Calculated properties

* polar orthorhombic (Pca21) Hf0.5Zr0.5O2 with Sr on 3.12% of the cation sites and compensating vacancies on 1.56% of the O sites, (001) film at -2% biaxial strain, one quasi-random Zr16Hf15SrO63 cell, uniform polarization reversal through the tetragonal structure: LDA (remark: not checked against measurements) switching barrier 45.4 meV per formula unit, energy of the reversed state relative to the start, with the dopants left in place 32.1 meV per formula unit, spontaneous polarization (half the charge switched along c) 53.9 μC/cm²
* bare monoclinic HfO2(-111), surface O atom (bonded to 3 Hf, and to Mg of the adsorbate; 0.6 Å below the adsorbate-free surface's top heavy atom; one of 2 alike) beside intact adsorbed MgCp2, coverage 0.76 per nm²: r²SCAN on r²SCAN+rVV10 geometries (remark: partly dissociated, with a bond stretched by over 18%) Bader charge of O (ground state) -1.41 e, Bader charge of O (with the core hole, counting its charge) -0.85 e, range of the initial-state O 1s shifts over the like atoms (highest less lowest) 0.33 eV